Calculated properties

compound & system & theory & remark & result \\
\hline
amorphous InGaZnO$_4$ (a-InGaZnO$_4$) & O atom (bonded to 1 In and 2 Zn; 3.26 Å from the defect) at an O vacancy (charge 0; the missing O was bonded to 1 In and 3 Zn; nearest metals Zn at 1.6 Å, Zn at 1.8 Å, In at 1.9 Å, Zn at 2.5 Å and Ga at 3.3 Å) & r²SCAN & not checked against measurements; a learned potential made the glass; with the core hole its sign may differ & initial-state O 1s core-level shift (CLS) from the mean O binding energy in the defect-free film -0.62 eV; defect-induced initial-state shift in the O 1s binding energy of the same atom 0.08 eV \\
amorphous InZnO_x (In/Zn = 1/3) & O atom (bonded to 4 Zn; 3.57 Å from the defect) at interstitial H (charge -1; as a hydroxyl; nearest metals Zn at 2.2 Å, Zn at 2.3 Å, Zn at 2.4 Å, Zn at 2.6 Å and In at 2.8 Å) & r²SCAN & not checked against measurements; a learned potential made the glass; it may ionize in a larger cell; metals trap two of the electrons, and in HSE06 such forms are almost never as stable as charge +1; without the cell's charged background, about 0.2 eV higher per unit of positive charge; with the core hole its sign may differ & initial-state O 1s core-level shift (CLS) from the mean O binding energy in the defect-free film -0.25 eV; defect-induced initial-state shift in the O 1s binding energy of the same atom -0.10 eV \\
amorphous InGaO_x (In/Ga = 3/1) & O atom (bonded to 3 In and 1 Ga; 2.80 Å from the defect) at an O vacancy holding one H (charge -1; as H on metal; the missing O was bonded to 1 In and 2 Ga; nearest metals Ga at 1.7 Å, Ga at 1.9 Å, In at 2.0 Å, In at 3.2 Å and Ga at 3.2 Å) & r²SCAN & not checked against measurements; a learned potential made the glass; it may ionize in a larger cell; metals trap two of the electrons, and in HSE06 such forms are almost never as stable as charge +1; without the cell's charged background, about 0.2 eV higher per unit of positive charge; with the core hole its sign may differ & initial-state O 1s core-level shift (CLS) from the mean O binding energy in the defect-free film 0.26 eV; defect-induced initial-state shift in the O 1s binding energy of the same atom -0.16 eV \\
amorphous 2:1:1 indium-gallium-zinc oxide & O atom (bonded to 2 In and 2 Zn; 2.94 Å from the defect) at an O vacancy holding one H (charge +1; as H on metal; the missing O was bonded to 2 In and 2 Zn; nearest metals Zn at 2.0 Å, In at 2.2 Å, In at 2.2 Å, Zn at 2.5 Å and Zn at 3.5 Å) & r²SCAN & not checked against measurements; a learned potential made the glass; without the cell's charged background, about 0.2 eV higher per unit of positive charge; with the core hole its sign may differ & initial-state O 1s core-level shift (CLS) from the mean O binding energy in the defect-free film 0.36 eV; defect-induced initial-state shift in the O 1s binding energy of the same atom 0.14 eV \\
amorphous 3:1:1 indium-gallium-zinc oxide & O atom (bonded to 3 In; to 4 In without the defect; 2.72 Å from the defect) at interstitial H (charge +1; as a hydroxyl; nearest metals Zn at 2.5 Å, In at 2.7 Å, Zn at 2.7 Å, In at 2.8 Å and Zn at 2.8 Å) & r²SCAN & not checked against measurements; a learned potential made the glass; without the cell's charged background, about 0.2 eV higher per unit of positive charge; with the core hole its sign may differ & initial-state O 1s core-level shift (CLS) from the mean O binding energy in the defect-free film -0.12 eV; defect-induced initial-state shift in the O 1s binding energy of the same atom -0.10 eV \\
amorphous InGaO_x (In/Ga = 2/1) & O atom (bonded to 3 In and 1 Ga; 3.03 Å from the defect) at interstitial H (charge +1; as a hydroxyl; nearest metals Ga at 2.5 Å, Ga at 2.6 Å, Ga at 2.6 Å, In at 2.8 Å and In at 2.9 Å) & r²SCAN & not checked against measurements; a learned potential made the glass; without the cell's charged background, about 0.2 eV higher per unit of positive charge; with the core hole its sign may differ & initial-state O 1s core-level shift (CLS) from the mean O binding energy in the defect-free film -0.14 eV; defect-induced initial-state shift in the O 1s binding energy of the same atom 0.10 eV \\
amorphous 2:1:2 indium-gallium-zinc oxide & O atom (bonded to 1 In and 3 Zn; 3.17 Å from the defect) at an O vacancy holding one H (charge -1; as H on metal; the missing O was bonded to 2 In and 2 Zn; nearest metals Zn at 2.0 Å, In at 2.1 Å, In at 2.3 Å, Zn at 2.4 Å and Ga at 2.7 Å) & r²SCAN & not checked against measurements; a learned potential made the glass; it may ionize in a larger cell; metals trap two of the electrons, and in HSE06 such forms are almost never as stable as charge +1; without the cell's charged background, about 0.2 eV higher per unit of positive charge; with the core hole its sign may differ & initial-state O 1s core-level shift (CLS) from the mean O binding energy in the defect-free film -0.13 eV; defect-induced initial-state shift in the O 1s binding energy of the same atom -0.01 eV \\
amorphous 2:1:3 indium-gallium-zinc oxide & O atom (bonded to 3 In and 1 Zn; 2.89 Å from the defect) at interstitial H (charge -1; as a hydroxyl; nearest metals Zn at 2.5 Å, Zn at 2.5 Å, Zn at 2.6 Å, In at 2.7 Å and In at 2.7 Å) & r²SCAN & not checked against measurements; a learned potential made the glass; metals trap two of the electrons, and in HSE06 such forms are almost never as stable as charge +1; includes a lasting rearrangement of the glass; without the cell's charged background, about 0.2 eV higher per unit of positive charge; with the core hole its sign may differ & initial-state O 1s core-level shift (CLS) from the mean O binding energy in the defect-free film -0.27 eV; defect-induced initial-state shift in the O 1s binding energy of the same atom -0.14 eV \\
amorphous 1:2:1 indium-gallium-zinc oxide & O atom (bonded to 3 Ga and 1 Zn; 2.64 Å from the defect) at an O vacancy holding one H (charge +1; as H on metal; the missing O was bonded to 3 Ga; nearest metals Ga at 1.9 Å, Ga at 2.3 Å, Ga at 2.3 Å, Zn at 2.5 Å and Ga at 3.4 Å) & r²SCAN & not checked against measurements; a learned potential made the glass; without the cell's charged background, about 0.2 eV higher per unit of positive charge; with the core hole its sign may differ & initial-state O 1s core-level shift (CLS) from the mean O binding energy in the defect-free film -0.16 eV; defect-induced initial-state shift in the O 1s binding energy of the same atom -0.11 eV \\
amorphous InGaO_x (In/Ga = 1/1) & O atom (bonded to 2 In and 1 Ga; 3.17 Å from the defect) at an O vacancy holding one H (charge +1; as H on metal; the missing O was bonded to 1 In and 2 Ga; nearest metals Ga at 1.8 Å, In at 2.0 Å, Ga at 2.7 Å, Ga at 3.0 Å and In at 3.2 Å) & r²SCAN & not checked against measurements; a learned potential made the glass; without the cell's charged background, about 0.2 eV higher per unit of positive charge; with the core hole its sign may differ & initial-state O 1s core-level shift (CLS) from the mean O binding energy in the defect-free film -0.33 eV; defect-induced initial-state shift in the O 1s binding energy of the same atom 0.08 eV \\
amorphous GaZnO_x (Ga/Zn = 5/1) & O atom (neighbours Ga at 1.86 Å (which has 4 O), Ga at 1.87 Å (5 O), Ga at 1.87 Å (5 O)), defect-free, quenched sample 1 & r²SCAN & not checked against measurements; a learned potential made the glass & initial-state O 1s core-level shift (CLS) from the mean O binding energy in the defect-free film 0.48 eV \\
amorphous 5:1:6 indium-gallium-zinc oxide & O atom (bonded to 2 In and 2 Zn; to 1 In and 2 Zn without the defect; 2.97 Å from the defect) at an O vacancy holding two H (charge +2; as one H on metal and a hydroxyl; the missing O was bonded to 2 In and 1 Ga; nearest metals Ga at 1.7 Å, In at 2.1 Å, Zn at 3.2 Å, In at 3.3 Å and Zn at 3.4 Å) & r²SCAN & not checked against measurements; a learned potential made the glass; without the cell's charged background, about 0.2 eV higher per unit of positive charge; with the core hole its sign may differ & initial-state O 1s core-level shift (CLS) from the mean O binding energy in the defect-free film 0.48 eV; defect-induced initial-state shift in the O 1s binding energy of the same atom 0.20 eV \\
amorphous 1:3:2 indium-gallium-zinc oxide & O atom (bonded to 2 Ga and 1 Zn; 2.69 Å from the defect) at an O vacancy holding one H (charge +1; as H on metal; the missing O was bonded to 1 In, 1 Ga and 1 Zn; nearest metals Zn at 1.8 Å, In at 2.2 Å, Ga at 2.7 Å, Zn at 3.3 Å and Zn at 3.7 Å) & r²SCAN & not checked against measurements; a learned potential made the glass; without the cell's charged background, about 0.2 eV higher per unit of positive charge; with the core hole its sign may differ & initial-state O 1s core-level shift (CLS) from the mean O binding energy in the defect-free film 0.65 eV; defect-induced initial-state shift in the O 1s binding energy of the same atom 0.08 eV \\
amorphous 1:3:6 indium-gallium-zinc oxide & O atom (bonded to 2 Ga and 1 Zn; 3.29 Å from the defect) at interstitial H (charge +1; as a hydroxyl; nearest metals Ga at 2.4 Å, Zn at 2.6 Å, Zn at 2.7 Å, Zn at 2.8 Å and Ga at 3.2 Å) & r²SCAN & not checked against measurements; a learned potential made the glass; without the cell's charged background, about 0.2 eV higher per unit of positive charge; with the core hole its sign may differ & initial-state O 1s core-level shift (CLS) from the mean O binding energy in the defect-free film 0.25 eV; defect-induced initial-state shift in the O 1s binding energy of the same atom 0.09 eV \\
amorphous In-Zn oxide (In:Zn = 1:2) & O atom (bonded to 2 In and 2 Zn; 3.13 Å from the defect) at interstitial H (charge -1; as H on metal; nearest metals Zn at 1.6 Å, In at 1.9 Å, Zn at 2.7 Å, Zn at 2.8 Å and Zn at 2.8 Å) & r²SCAN & not checked against measurements; a learned potential made the glass; the structure isn't a minimum in HSE06; usually not the lowest form at this charge; without the cell's charged background, about 0.2 eV higher per unit of positive charge; with the core hole its sign may differ & initial-state O 1s core-level shift (CLS) from the mean O binding energy in the defect-free film 0.18 eV; defect-induced initial-state shift in the O 1s binding energy of the same atom 0.05 eV \\
amorphous 3:1:2 indium-gallium-zinc oxide & O atom (bonded to 3 In and 1 Ga; 3.95 Å from the defect) at an O vacancy holding one H (charge -1; as H on metal; the missing O was bonded to 2 In and 2 Zn; nearest metals In at 1.3 Å, In at 1.7 Å, In at 2.8 Å, Zn at 3.8 Å and Ga at 3.8 Å) & r²SCAN & not checked against measurements; a learned potential made the glass; metals trap two of the electrons, and in HSE06 such forms are almost never as stable as charge +1; without the cell's charged background, about 0.2 eV higher per unit of positive charge; with the core hole its sign may differ & initial-state O 1s core-level shift (CLS) from the mean O binding energy in the defect-free film 0.22 eV; defect-induced initial-state shift in the O 1s binding energy of the same atom 0.04 eV \\
amorphous InGaO_x (In/Ga = 1/5) & O atom (bonded to 2 In and 1 Ga; 3.40 Å from the defect) at an O vacancy holding two H (charge 0; as two H on metals; the missing O was bonded to 1 In and 3 Ga; nearest metals Ga at 2.1 Å, Ga at 2.1 Å, In at 2.3 Å, Ga at 2.8 Å and In at 3.5 Å) & r²SCAN & not checked against measurements; a learned potential made the glass; with the core hole its sign may differ & initial-state O 1s core-level shift (CLS) from the mean O binding energy in the defect-free film -0.26 eV; defect-induced initial-state shift in the O 1s binding energy of the same atom 0.05 eV \\
amorphous 10:1:1 indium-gallium-zinc oxide & O atom (bonded to 4 In; 2.97 Å from the defect) at interstitial H (charge -1; as a hydroxyl; nearest metals Zn at 2.5 Å, In at 2.6 Å, In at 2.7 Å, In at 3.4 Å and In at 3.6 Å) & r²SCAN & not checked against measurements; a learned potential made the glass; it may ionize in a larger cell; metals trap two of the electrons, and in HSE06 such forms are almost never as stable as charge +1; includes a lasting rearrangement of the glass; without the cell's charged background, about 0.2 eV higher per unit of positive charge; with the core hole its sign may differ & initial-state O 1s core-level shift (CLS) from the mean O binding energy in the defect-free film -0.05 eV; defect-induced initial-state shift in the O 1s binding energy of the same atom 0.13 eV \\
amorphous In2O3 & O atom (bonded to 3 In; 3.08 Å from the defect) at an O vacancy holding one H (charge -1; as H on metal; the missing O was bonded to 3 In; nearest metals In at 1.4 Å, In at 1.9 Å, In at 2.3 Å, In at 3.1 Å and In at 3.8 Å) & r²SCAN & not checked against measurements; a learned potential made the glass; metals trap two of the electrons, and in HSE06 such forms are almost never as stable as charge +1; without the cell's charged background, about 0.2 eV higher per unit of positive charge; with the core hole its sign may differ & initial-state O 1s core-level shift (CLS) from the mean O binding energy in the defect-free film -0.64 eV; defect-induced initial-state shift in the O 1s binding energy of the same atom -0.03 eV \\
amorphous GaZnO_x (Ga/Zn = 1/1) & O atom (bonded to 2 Ga and 1 Zn; 2.73 Å from the defect) at interstitial H (charge +1; as a hydroxyl; nearest metals Ga at 2.3 Å, Zn at 2.3 Å, Ga at 2.4 Å, Ga at 2.6 Å and Zn at 2.8 Å) & r²SCAN & not checked against measurements; a learned potential made the glass; without the cell's charged background, about 0.2 eV higher per unit of positive charge; with the core hole its sign may differ & initial-state O 1s core-level shift (CLS) from the mean O binding energy in the defect-free film 0.71 eV; defect-induced initial-state shift in the O 1s binding energy of the same atom 0.16 eV \\
amorphous In-Ga oxide (In:Ga = 1:2) & O atom (bonded to 1 In and 2 Ga; 2.84 Å from the defect) at an O vacancy holding two H (charge 0; as two H on metals; the missing O was bonded to 4 Ga; nearest metals Ga at 1.6 Å, Ga at 2.1 Å, Ga at 2.3 Å, Ga at 2.3 Å and Ga at 3.2 Å) & r²SCAN & not checked against measurements; a learned potential made the glass; with the core hole its sign may differ & initial-state O 1s core-level shift (CLS) from the mean O binding energy in the defect-free film -0.42 eV; defect-induced initial-state shift in the O 1s binding energy of the same atom -0.25 eV \\
amorphous In-Ga-Zn oxide (In:Ga:Zn = 1:1:2) & O atom (bonded to 1 Ga and 3 Zn; 3.81 Å from the defect) at an O vacancy holding one H (charge +1; as H on metal; the missing O was bonded to 1 In and 2 Zn; nearest metals Zn at 1.8 Å, In at 2.0 Å, Zn at 2.8 Å, Zn at 2.9 Å and Zn at 3.0 Å) & r²SCAN & not checked against measurements; a learned potential made the glass; without the cell's charged background, about 0.2 eV higher per unit of positive charge; with the core hole its sign may differ & initial-state O 1s core-level shift (CLS) from the mean O binding energy in the defect-free film -0.05 eV; defect-induced initial-state shift in the O 1s binding energy of the same atom 0.12 eV \\
amorphous In-Ga-Zn oxide (In:Ga:Zn = 4:2:3) & O atom (bonded to 2 In and 1 Ga; 3.60 Å from the defect) at an O vacancy holding one H (charge -1; as H on metal; the missing O was bonded to 1 In, 1 Ga and 2 Zn; nearest metals Zn at 1.6 Å, In at 2.0 Å, In at 2.2 Å, Zn at 2.3 Å and Ga at 3.0 Å) & r²SCAN & not checked against measurements; a learned potential made the glass; it may ionize in a larger cell; metals trap two of the electrons, and in HSE06 such forms are almost never as stable as charge +1; without the cell's charged background, about 0.2 eV higher per unit of positive charge; with the core hole its sign may differ & initial-state O 1s core-level shift (CLS) from the mean O binding energy in the defect-free film 0.36 eV; defect-induced initial-state shift in the O 1s binding energy of the same atom -0.04 eV \\